Relaxed structures from a DFT study of interstitial O near the interface of Al2O3 on Si(001)

They can include metastable forms and reference structures, such as a clean host or a free molecule. Learned potentials proposed many of the starting structures, and made any amorphous part.

A periodic cell (Al108H8O187Si208, charge -2), relaxed in HSE06:
511
Lattice="10.8885 10.8885 0 -10.8885 10.8885 0 0.0498 0.3116 31.9149" pbc="T T T"
O 1.433 4.246 0.086
O 3.984 7.116 0.131
O -6.842 7.115 0.161
Si 6.168 10.257 0.508
Si -4.892 10.442 0.507
Si -2.535 13.502 0.539
Si 2.847 14.031 0.498
O -1.533 18.087 0.451
Si -2.533 2.566 0.574
Si 0.225 5.305 0.55
Si -5.769 5.937 0.55
Si 5.068 5.959 0.552
Si 8.129 8.383 0.597
Si -0.474 16.884 0.597
Si -0.202 0.457 0.71
Si 2.545 3.201 0.745
Si -7.866 8.256 0.735
Si 3.03 8.302 0.749
Si -3.143 8.808 0.677
Si -0.188 11.398 0.668
Si 1.368 6.99 1.821
Si 6.828 12.196 1.821
Si -4.03 12.256 1.839
Si 1.453 12.59 1.845
Si 1.341 17.877 1.807
Si -1.342 4.177 1.889
Si -4.079 7.009 1.853
Si 6.721 7.034 1.88
Si -1.384 9.762 1.898
Si 9.474 9.753 1.933
Si -1.454 15.17 1.878
Si 1.414 1.566 1.992
Si 4.085 4.373 2.004
Si -6.595 9.692 2.008
Si 4.319 9.765 1.972
Si 4.156 15.218 1.986
Si -2.685 5.621 3.18
Si 0.029 8.359 3.185
Si 2.813 11.133 3.168
Si 5.564 13.749 3.169
Si -5.388 13.754 3.168
Si -0.003 13.855 3.227
Si -2.816 16.508 3.229
Si 0.048 19.268 3.207
Si -0.01 2.88 3.346
Si 2.688 5.693 3.331
Si -8.057 11.059 3.259
Si 2.687 16.539 3.254
Si -5.352 8.293 3.38
Si 5.483 8.345 3.382
Si -2.691 11.07 3.354
Si 8.175 11.071 3.362
Si 1.416 9.751 4.522
Si -1.361 17.881 4.545
Si -4.024 4.248 4.567
Si -6.807 6.965 4.64
Si -1.333 6.996 4.566
Si -9.47 9.702 4.594
Si -6.744 12.451 4.608
Si -1.314 12.473 4.627
Si 4.148 12.464 4.575
Si -4.09 15.123 4.606
Si 1.363 15.174 4.623
Si -1.34 1.523 4.701
Si 1.369 4.274 4.656
Si 4.085 7.004 4.685
Si -4.014 9.676 4.707
Si 6.862 9.676 4.713
Si -5.407 5.593 5.943
Si 0.057 11.075 5.933
Si 2.76 13.796 5.944
Si 0.065 0.159 5.985
Si -2.693 2.925 6.002
Si 2.759 2.902 5.978
Si 0.013 5.649 5.982
Si 5.449 5.597 5.981
Si -8.133 8.349 5.987
Si -2.65 8.317 6.016
Si 8.232 8.313 6.013
Si 2.728 8.396 5.972
Si -5.405 11.075 5.996
Si 5.47 11.085 5.984
Si -2.699 13.807 5.983
Si 0.001 16.54 5.956
Si 1.407 1.528 7.344
Si 4.108 4.255 7.346
Si -4.052 6.953 7.331
Si 1.39 7.013 7.334
Si 6.837 6.951 7.338
Si -6.772 9.702 7.346
Si -1.285 9.716 7.322
Si 4.105 9.72 7.342
Si 9.596 9.692 7.343
Si 1.408 12.423 7.316
Si 4.121 15.143 7.312
Si -1.332 15.167 7.334
Si 1.387 17.876 7.334
Si -1.328 4.279 7.353
Si -4.036 12.431 7.354
Si 6.836 12.438 7.352
Si 0.033 2.893 8.698
Si -2.689 5.622 8.714
Si 2.759 5.629 8.688
Si -5.401 8.333 8.693
Si 5.476 8.337 8.685
Si 0.046 8.367 8.704
Si -8.134 11.049 8.71
Si -2.655 11.058 8.692
Si 2.745 11.063 8.704
Si 8.226 11.062 8.688
Si -5.413 13.797 8.697
Si 0.031 13.779 8.679
Si 5.466 13.802 8.694
Si -2.686 16.505 8.712
Si 2.77 16.504 8.676
Si 0.051 19.237 8.71
Si 1.4 4.261 10.037
Si -1.326 7.014 10.044
Si -4.015 9.688 10.042
Si 6.865 9.69 10.035
Si -6.765 12.418 10.034
Si 4.115 12.425 10.033
Si 1.404 15.139 10.026
Si -1.323 17.891 10.048
Si -1.321 1.529 10.083
Si -4.047 4.253 10.061
Si -6.755 6.961 10.06
Si 4.134 6.967 10.064
Si -9.494 9.695 10.089
Si 1.393 9.704 10.088
Si -1.314 12.419 10.08
Si -4.041 15.139 10.063
Si -2.716 2.881 11.434
Si 2.748 2.87 11.384
Si -5.357 5.631 11.439
Si 0.039 5.641 11.367
Si 5.534 5.632 11.437
Si -8.126 8.313 11.417
Si -2.675 8.341 11.445
Si 2.761 8.319 11.417
Si 8.211 8.341 11.437
Si -5.364 11.084 11.364
Si 5.519 11.087 11.359
Si -2.711 13.767 11.434
Si 2.743 13.758 11.389
Si 0.045 16.521 11.365
Si 0.029 0.16 11.47
Si 0.03 11.051 11.474
Si -1.35 4.311 12.699
Si -6.701 9.7 12.668
Si 4.186 9.706 12.668
Si -6.722 15.083 12.691
Si 4.163 15.084 12.692
Si -1.346 15.195 12.699
Si 1.407 1.536 12.804
Si 1.384 6.954 12.777
Si 9.524 9.7 12.846
Si -4.056 12.392 12.831
Si 1.405 12.424 12.813
Si 6.828 12.392 12.828
Si 1.383 17.838 12.776
Si -3.984 17.868 12.849
Si -3.984 6.978 12.851
Si -1.362 9.701 12.851
Si -0.048 2.958 14.049
Si 2.824 5.533 14.003
Si 2.822 16.422 14.006
Si -5.361 8.433 14.102
Si 5.528 8.437 14.099
Si -8.026 11.006 14.054
Si 2.864 11.007 14.062
Si -0.051 13.845 14.056
Si -2.609 5.582 14.225
Si -0.005 8.292 14.164
Si -5.434 13.77 14.169
Si 5.451 13.769 14.168
Si -2.608 16.47 14.222
Si -0.007 19.179 14.16
Si -2.739 11.052 14.27
Si 8.149 11.054 14.266
Si -6.731 6.975 15.259
Si 4.16 6.976 15.256
Si 1.446 4.196 15.354
Si -9.437 9.678 15.354
Si 1.454 9.677 15.361
Si 1.443 15.087 15.356
Si -1.389 1.667 15.51
Si -1.391 12.553 15.515
Si -4.043 15.093 15.534
Si 6.843 15.091 15.531
Si -6.784 12.375 15.553
Si 4.105 12.379 15.559
Si -1.282 6.95 15.675
Si -4.115 9.696 15.707
Si 6.773 9.699 15.706
Si -1.283 17.839 15.673
Si 0.467 0.609 16.391
Si 0.468 11.498 16.393
Si -5.186 5.909 16.641
Si 5.704 5.914 16.643
Si 2.683 8.136 16.616
Si -8.731 13.177 16.561
Si 2.154 13.183 16.563
Si 2.681 19.03 16.614
Si 0.526 5.806 16.753
Si 0.524 16.7 16.755
Si -2.907 8.11 17.016
Si -2.929 13.614 17.049
Si 7.964 13.618 17.046
Si -2.905 19.002 17.015
O 1.574 7.021 17.138
Si -5.29 11.326 17.089
Si 5.605 11.333 17.092
O 1.571 17.917 17.133
O -4.03 6.922 17.262
O -4.033 17.818 17.273
O -3.921 12.274 17.506
O 6.978 12.275 17.507
H 0.153 0.311 17.817
H 4.928 5.361 17.769
O -7.298 8.709 17.805
O 3.598 8.7 17.806
H 0.154 11.202 17.82
H 4.934 16.244 17.772
O 2.178 2.351 18.223
O 0.451 5.04 18.198
O 2.164 13.249 18.223
O 0.451 15.938 18.201
O -2.365 8.751 18.386
O 8.535 8.76 18.378
O -2.584 3.342 18.474
O -2.59 14.222 18.478
O -5.688 11.258 18.723
O 5.207 11.269 18.726
Al 1.059 3.616 19.252
O -9.409 10.024 19.288
O 1.481 10.027 19.285
Al -9.275 11.731 19.285
Al 1.607 11.736 19.282
Al 1.036 14.51 19.259
Al -3.865 11.757 19.412
Al 7.035 11.765 19.414
Al -7.152 8.241 19.458
Al 3.735 8.248 19.463
O 2.495 4.652 19.616
O -5.456 7.585 19.617
O 5.428 7.581 19.642
O -2.11 11.472 19.602
O 8.791 11.481 19.609
O 2.471 15.535 19.644
O 0.348 2.037 19.687
O 0.336 12.924 19.688
Al 1.157 6.033 19.756
O -5.487 15.578 19.83
O 5.372 15.58 19.836
Al 1.152 16.923 19.772
O -2.98 5.59 19.87
Al -2.248 9.609 19.936
Al 8.656 9.609 19.933
O -2.963 16.47 19.877
O 2.243 7.461 19.993
O 2.245 18.349 19.997
Al -4.644 6.121 20.07
O -0.202 7.187 20.091
Al -4.622 17.013 20.078
O -0.195 18.086 20.109
Al -3.226 3.753 20.159
Al -3.234 14.635 20.161
O -3.985 10.138 20.305
O 6.921 10.14 20.294
O -4.303 13.168 20.314
O 6.591 13.179 20.31
Al 0.851 8.766 20.352
Al -6.441 11.081 20.413
Al 4.445 11.105 20.413
Al 0.858 19.66 20.369
O -7.986 11.927 20.499
O 2.9 11.945 20.491
Al -1.046 1.573 20.64
Al 3.903 4.405 20.592
O 0.259 4.665 20.56
Al -1.061 12.455 20.634
Al 3.885 15.293 20.616
O 0.216 15.564 20.556
Al -1.767 6.605 20.712
O -6.6 9.386 20.688
O 4.292 9.406 20.677
Al -1.749 17.473 20.728
O -0.725 9.597 20.805
O -0.719 20.498 20.817
Al -4.863 8.691 20.976
Al 6.028 8.715 20.963
O -2.813 8.081 21.089
O -2.798 18.962 21.084
O -1.798 3.109 21.163
O -1.818 13.978 21.169
O -6.747 13.895 21.635
O 4.135 13.892 21.656
O -4.777 6.592 21.806
O 6.138 6.563 21.819
O -5.647 11.595 21.916
O 5.263 11.6 21.91
O -0.265 0.901 22.05
O 3.424 5.469 22.021
O -0.291 11.779 22.042
Al 2.774 12.796 22.05
O 3.412 16.366 22.034
Al -0.431 4.408 22.146
O 1.372 9.164 22.107
Al -8.083 12.78 22.055
Al -5.028 13.361 22.073
Al 5.866 13.371 22.083
O -3.948 14.912 22.065
O 6.951 14.924 22.051
O 1.378 20.074 22.125
O -1.789 5.663 22.235
Al -0.406 15.279 22.169
O 1.504 14.023 22.34
O -1.785 16.533 22.253
O 1.531 3.111 22.356
Al -0.252 9.996 22.518
Al -0.255 20.892 22.534
O -4.676 9.114 22.738
O 6.233 9.115 22.721
Al 4.68 6.425 22.772
Al 4.664 17.325 22.781
Al -2.684 8.408 22.901
Al 8.218 8.407 22.893
Al -4.218 10.904 22.913
Al 6.696 10.907 22.9
O -3.518 12.531 22.913
O 7.406 12.527 22.88
Al -2.545 3.1 22.973
Al 2.186 4.62 22.987
O 0.734 5.582 23.049
Al -2.551 13.981 22.977
Al 2.197 15.501 23.02
Al -3.663 5.546 23.119
Al -3.647 16.431 23.118
O 0.744 16.468 23.067
O 4.005 7.929 23.238
O -0.892 8.267 23.182
O -2.538 10.185 23.23
O 8.375 10.182 23.245
O -0.881 19.153 23.184
O -6.905 7.935 23.271
O 2.119 11.75 23.279
O -8.723 11.776 23.331
O -0.8 3.14 23.44
Al -8.457 8.744 23.423
Al 2.443 8.721 23.389
Al 0.429 1.769 23.524
Al 0.407 12.625 23.534
O -0.811 14.009 23.452
Al 0.023 6.959 23.951
O -3.238 7.121 23.974
O -5.594 13.582 23.974
O 5.389 13.613 23.983
O -5.39 16.414 24.009
O 5.504 16.418 23.993
Al 0.03 17.847 23.967
O -3.227 18.013 23.974
O -0.159 10.784 24.236
O -2.908 4.324 24.309
Al -5.909 9.152 24.284
Al 4.995 9.161 24.263
O -2.915 15.209 24.322
O -0.143 21.69 24.254
O 2.996 4.096 24.437
O 3.045 14.905 24.407
O -5.143 10.798 24.502
O 5.782 10.798 24.486
O 1.485 7.802 24.565
O 3.228 9.74 24.646
O 1.474 18.712 24.591
O -7.668 9.764 24.685
Al -6.132 15.051 24.72
Al 4.782 15.059 24.749
Al -1.771 10.453 24.824
Al 9.126 10.471 24.85
Al 2.182 11.287 25.043
Al -8.736 11.296 25.089
Al -5.812 12.275 25.095
Al 5.128 12.286 25.079
O 1.049 2.023 25.303
O 1.056 12.874 25.291
O -0.615 6.111 25.357
O -0.621 17.016 25.365
O 3.482 12.384 25.549
Al -2.008 5.037 25.607
O 5.705 8.267 25.638
Al -2.004 15.945 25.604
Al -3.504 7.654 25.676
Al 7.4 7.665 25.667
O -5.204 8.249 25.656
O -2.349 9.021 25.669
O 8.549 9.037 25.702
O -7.441 12.43 25.694
Al 2.331 3.118 25.863
Al 2.342 13.976 25.872
Al 2.004 8.384 26.201
O -2.358 11.462 26.161
O 8.547 11.488 26.19
Al 1.981 19.251 26.242
O -9.432 10.173 26.448
O 1.485 10.162 26.414
O 1.843 15.761 26.409
O -3.157 6.066 26.453
O -6.389 15.194 26.492
O 4.532 15.254 26.509
O -3.153 16.97 26.459
O 1.864 4.865 26.576
O -5.025 12.864 26.573
O 5.867 12.874 26.587
O -1.009 4.191 26.822
O 3.478 7.398 26.758
O -1.002 15.101 26.817
O 3.44 18.246 26.81
Al 0.289 5.701 26.924
Al 0.338 16.533 26.918
Al 3.409 5.667 27.077
Al 3.3 16.474 27.124
O 0.805 7.472 27.17
Al -3.54 12.22 27.172
Al 7.348 12.235 27.207
O 0.771 18.351 27.194
Al -2.645 9.73 27.34
Al -5.751 8.045 27.425
Al 5.199 8.095 27.424
Al 8.229 9.734 27.373
O -3.603 8.258 27.645
O 2.883 13.643 27.597
O 7.248 8.26 27.654
Al 0.465 10.824 27.724
O -8.136 13.74 27.739
Al -6.152 13.723 27.699
Al 4.725 13.738 27.713
Al -10.468 10.825 27.757
O -0.926 9.697 27.893
Al -1.189 13.811 27.943
Al -1.214 2.951 28.014
O -0.944 20.579 27.951
O -2.915 13.515 28.124
Al -3.266 6.567 28.183
O -3.821 10.855 28.219
O 7.064 10.854 28.225
O 7.965 13.513 28.199
Al -3.272 17.46 28.189
O -0.263 1.491 28.344
O -5.197 6.544 28.315
O 5.663 6.52 28.274
O -0.274 12.35 28.288
O -6.187 9.395 28.372
O 4.702 9.409 28.38
O -1.436 6.872 28.542
Al -0.237 8.118 28.458
Al -0.251 18.983 28.497
O -1.484 17.779 28.614
O 0.531 5.205 28.687
O 0.567 16.121 28.697
O 3.338 5.237 28.849
O -6.449 12.211 28.791
Al 1.918 4.165 28.857
O 1.821 10.983 28.928
O 4.47 12.23 28.877
Al 2.722 12.503 28.92
O 3.295 16.155 28.907
O -9.089 10.923 28.951
Al -8.176 12.404 28.966
O -5.266 14.64 28.963
O 5.611 14.673 28.978
Al -5.421 10.714 29.128
Al 5.462 10.725 29.169
O -2.895 5.199 29.29
O -2.922 16.078 29.289
Al 5.022 5.375 29.436
Al 4.992 16.286 29.445
Al -3.567 14.481 29.503
Al 7.284 14.519 29.548
Al -1.058 5.392 29.627
O -1.001 14.344 29.618
Al -1.061 16.235 29.568
O -0.957 3.495 29.687
O 0.602 8.628 29.817
Al 1.833 15.452 29.758
O 1.663 2.677 29.896
O 1.633 13.585 29.875
O 0.584 19.462 29.875
Al -0.019 12.929 30.106
Al -0.024 2.06 30.196
Al -9.494 9.934 30.399
Al 1.412 9.983 30.361
O -5.175 10.89 30.846
O 5.81 10.781 30.865
H 7.985 8.909 31.043
O 0.347 11.326 31.014
O 5.555 16.485 31.049
O -10.489 11.316 31.064
O -3.367 14.028 31.136
O -5.398 16.468 31.06
O -0.255 16.528 31.067
O -0.582 6.01 31.173
H -2.674 8.74 31.21
O 7.556 14.065 31.169
O 2.321 15.508 31.436
O -8.264 9.612 31.509
O 2.567 9.643 31.54
H -7.49 13.768 31.578
H 3.755 13.359 31.677
O -1.09 2.002 31.902
O -1.115 12.922 31.896
